Crystal & Case & Theory & Remark & Result \\
\hline
amorphous SiO$_2$ surface with 4.1 OH groups per nm² & band of the Si-O stretch of O bonded to Hf and Si (mixed with the Si-O stretch of OH bonded to Si; the lower in wavenumber of 2 such; one mode per cell) at the reacting site before the step (O)2Hf(NEtMe)2* + H2O → (O)2Hf(NEtMe)(OH)* + HNEtMe (earlier: Hf(NEtMe)4 binds at O-H and loses NEtMe as HNEtMe, then the grafted group loses NEtMe as HNEtMe to another O-H), lateral cell size 1.5 nm² & PBEsol & such values missed their lab check in r2SCAN+rVV10; one small patch, and a learned potential made the glass & harmonic wavenumber 981 cm-1 \\
β-Si3N4(0001) with 6.0 NH2 and 6.0 NH per nm² & band of the antisymmetric Si-N stretch of NH bonded to two Si (2 modes per cell) at the reacting site before the step N-H* + MoF6 → N-MoF5* + HF, 1.5 nm² cell & rev-vdW-DF2 & such values missed their lab check in r2SCAN+rVV10; other bonds also changed, which the equation doesn't show; less sure, as it couples to atoms that were held & harmonic wavenumber (intensity-weighted mean) 924 cm-1 \\
bare Si(100), with buckled dimers (p(2×2)) & band of the antisymmetric Si-C stretch of CH3 bonded to Si (mixed with the rock of CH3 bonded to Si; the lower in wavenumber of 2 such; one mode per cell) at the reacting site after the step SiMe3Cl → SiMe3* + Cl*, 1.2 nm² cell & PBEsol & the product may have lower forms & harmonic wavenumber 673 cm-1 \\
hydroxyl-covered monoclinic HfO$_2$(001) with 7.6 bridged OH groups per nm² & gain peak (mostly the O-H stretch of hydrogen-bonded OH bonded to two Hf; the higher in wavenumber of 2 such) in the infrared difference spectrum (after less before, reacting groups only, field normal to the surface, 20 cm-1 line width) of the step O-H* + O-HfCl3* → (O)2HfCl2* + HCl (earlier: HfCl4 binds at O-H and loses Cl as HCl; one surface proton had also moved), lateral cell size 1.1 nm² & r2SCAN+rVV10 & such values missed their lab check in r2SCAN+rVV10; the product may have lower forms & harmonic wavenumber 3356 cm-1 \\